DFT results

crystal; symmetry; system; functional; remark; result; lab value
NbPtS2Se2; Pm, No. 6; isolated sheet, 5-layer; r2SCAN+D3(BJ); doubtful; E_vac − E_F 5.2 eV; -
ZrTaCo4; F-43m, No. 216; Ir replacing Co, 1/16 substitution; HISS; -; "DOS near E_F (about ±0.4 eV) 0.406 states/eV per atom; near-E_F spin polarization 46.50 %; total spin moment m_s of the cell 20 Bohr magnetons; maximum site-projected spin moment 1.982 Bohr magnetons"; -
Pd15AgSn4; P4/mmm, No. 123; Ga replacing Sn (site 2 of 2), 1/8 substitution; r2SCAN+SOC; -; DOS near E_F (about ±0.4 eV) 0.639 states/eV per atom; -
Sr3MgHf2Zr2Sb8; C2/m, No. 12; -; PET-OMat-S (machine-learned potential); -; "isotropic aggregate V_S 1.885 km s⁻¹; Debye characteristic temperature from elastic data 203.3 K"; -
Ru5Si3; P63/mcm; neutral Si-on-Ru antisite (14-fold site), 32-atom cell; PBEsol; -; DOS near E_F (about ±0.4 eV) 0.617 states/eV per atom; -
(110) CoFe surface; Pm-3m, No. 221; 7.9 Å thick film; PBEsol; -; E_vac − E_F 5.0 eV; -
PtAl4Si; R-3m; -; r2SCAN+SOC; -; DOS near E_F (about ±0.4 eV) 0.308 states/eV per atom; -
Mg3Pt12Ag; P4/mmm, No. 123; -; PBEsol; -; DOS near E_F (about ±0.4 eV) 0.771 states/eV per atom; -
Cu3Au-type MnPt3; -; -; PBEsol; doubtful; near-E_F spin polarization 38.51 %; -
PrCu2Ge2; I4/mmm; -; r2SCAN; -; "DOS near E_F (about ±0.2 eV) 0.453 states/eV per atom; near-E_F spin polarization 33.05 %; maximum site-projected spin moment 1.999 Bohr magnetons"; ordered moment 2.53 μB (for Pr)
(11-20) CaPdAgZn surface; R3m, No. 160; 8.8 Å thick film; r2SCAN+SOC; -; DOS near E_F (about ±0.2 eV) 0.422 states/eV per atom; -
LiCl2; P-1; Mg substituting for Li, 1 in 8; r2SCAN0; doubtful; computed largest eigenvalue gap in the neighborhood of the Fermi level 3.562 eV; -
AgSbO3; C2/m; As substituting for Sb, 1 in 6; DD-RSH-CAM; -; "computed largest eigenvalue gap in the neighborhood of the Fermi level 3.359 eV; computed electronic gap between occupied and empty levels 3.359 eV"; undoped AgSbO3 (phase not stated): band gap 2.3 eV
(110) Ir5CuAl4 surface; P4/mmm, No. 123; 4.2 Å thick film; r2SCAN+rVV10; doubtful: it includes the strain energy of another functional's geometry; E_surf 2.7 J/m2; -
(010) Pt2NiCuAl6 surface; Cm, No. 8; 8.3 Å thick film; GAM; doubtful: it includes the strain energy of another functional's geometry; E_surf 1.6 J/m2; -
Sc3SiTe2; C2/m, No. 12; -; LDA; doubtful: it includes the strain energy of another functional's geometry; formation enthalpy -1.1 eV atom⁻¹; -